NiGe7V8O32 (Fmm2) by r2SCAN+U → calculated electronic band gap 1.30 eV
Tc₃Mo₃RbCsSb₃Se₃ (No. 11) by HSE06 → calculated electronic band gap 0.35 eV